{"formula": "half-Heusler ScPdSb", "sg": "F-43m", "case": "(110) slab, film 11.1 angstroms in thickness", "xc": "DFT (PBEsol)", "surface energy [J/m²]": 1.4}